Simulation summary

crystal, symmetry, case, method, result
hexagonal GST, P-3m1, at 3 GPa, LDA, mean atomic volume 27 Å^3/atom
InGaNSb, R3m, +2% biaxial strain in the (0001) plane, PBE, "electronic density of states near the Fermi level (within about 0.2 eV) 0.185 states/eV per atom; average in-plane normal stress (+ tensile, − compressive) 2.325 GPa"
BaCaAu2Si2, Pmm2, -, PBEsol, formation energy per atom -0.6 eV/atom
GeSiO4, I-4, +1.5% biaxial strain in the (110) plane, PBE, mean atomic volume 16 Å^3/atom
KLiNb2O6, R3m, R3m order with 70% unlike pairs, PBE, conduction-band effective mass 2.36 mₑ
Ru2Co2Zn2SiGe, P-4m2, +2.25% shear strain between [100] and [001], PBEsol, ⟨dNN⟩ 2.462 Å; minimum distance from Co to its nearest neighbors 2.439 Å; distance from Co to its farthest first-shell neighbor 2.950 Å
Hf2ZrNbO8, P-4m2, -1.2% biaxial strain in the (001) plane, PBEsol, "ΔE vs. the undeformed cell 6.294 meV/atom; average in-plane normal stress (+ tensile, − compressive) -7.571 GPa"
InGaAlP3, P3m1, -, PBE, mh* (harmonic average over directions) 0.242 mₑ; Voigt–Reuss–Hill shear modulus 41.20 GPa; VRH-averaged elastic modulus E 103.7 GPa; C11 132.8 GPa; C12 43.57 GPa
ZrSn3S8, R-3m, +3.6% uniaxial strain along [0001], PBEsol, calculated minimum vertical band gap 0.530 eV
half-Heusler MnPtSn, -, -, PBE, lowest ω_opt(Γ) (< 0 if imaginary) 154.2 1/cm
Na2Cr2SnO6, C2/m, -, PBE+U, largest on-site spin moment 2.980 μB
NaLi2Bi3S6, C2/m, -1.5% biaxial strain in the (010) plane, PBE+D4, conduction-band effective mass 0.26 mₑ
Cs2LiCoF6, R-3m, -1% biaxial strain in the (0001) plane, SevenNet-0 (machine-learned potential), mean atomic volume 16 Å^3/atom
ScIn3O6, R3, "+1.6% biaxial strain in the (0001) plane, other dimensions held", PBE, ⟨dNN⟩ 2.148 Å; minimum distance from Sc to its nearest neighbors 2.112 Å; distance from Sc to its farthest first-shell neighbor 2.229 Å
BaSnO2, P4mm, -, PBEsol, lattice parameter a 4.240 Å; lattice parameter c 3.985 Å; D_calc 6.677 g/cm^3; ⟨dNN⟩ 2.316 Å
PbSnHfTiO6, F-43m, at 3 GPa, PBEsol, lattice parameter a 7.984 Å; D_calc 8.461 g/cm^3; ⟨dNN⟩ 2.127 Å; minimum distance from Ti to its nearest neighbors 1.939 Å; distance from Ti to its farthest first-shell neighbor 1.939 Å; volume change -1.544 %